Computed values

## Nb7Ni in No. 166, +0.5% uniaxial strain parallel to [11-20]
HSE06 hybrid DFT results
theoretical bandgap energy: 0.00 eV

## YMn2P2 in I4/mmm
MACE-MPA-0 (machine-learned potential) results
ΔE_f: -1.00 eV/atom

## half-Heusler YNiSb
r2SCAN meta-GGA results
CBM effective mass: 0.75 m₀

## Ca4La4Sb3As in Amm2
MACE-MPA-0 (machine-learned potential) results
remark: without LO-TO splitting
highest-frequency Γ mode without LO–TO splitting: 170 cm⁻¹

## HfZrTiSe6 in No. 8
r2SCAN+rVV10 results
cell volume per atom: 24.4 Å³ per atom

## ZrHf2SeS5 in Cm
rev-vdW-DF2 results
ΔE_f: -1.66 eV/atom

## SnSb2Te4 in No. 166, -1.5% uniaxial strain parallel to [1-100]
HSE06 hybrid DFT results
theoretical minimum direct band gap: 0.496 eV

## Fe2Rh3Ge in No. 164, constrained to the Fe2Co3Ge lattice
r2SCAN-L results
mean density of states in a window of roughly ±0.4 eV centred on E_F: 0.782 states/eV per atom
near-E_F spin polarization: -63.44 %
maximum atom-resolved spin moment: 2.864 μ_B

## cristobalite-like germanium(IV) selenide in No. 122
HSE06 hybrid DFT results
cell volume per atom: 28.6 Å³ per atom

## SnV2S5Te in No. 156, (0001) biaxial strain, ε = +0.5%
r2SCAN+D3(BJ) results
unit-cell parameter a: 3.421 Å
cell length c: 18.14 Å
ρ_calc: 4.593 g/cm^3
mean nearest-neighbour (NN) spacing: 2.487 Å
shortest center-to-vertex distance in the V coordination polyhedron: 2.354 Å
distance from vanadium to the furthest atom in its first coordination sphere: 2.434 Å

## Ba3Ni2O5 in No. 71
CHGNet 0.3.0 (machine-learned potential) results
remark: without LO-TO splitting
highest-frequency Γ mode without LO–TO splitting: 382 cm⁻¹

## RhNi7 in No. 225
WC results
mean density of states in a window of roughly ±0.2 eV centred on E_F: 1.670 states/eV per atom
near-E_F spin polarization: -60.75 %
maximum atom-resolved spin moment: 0.798 μ_B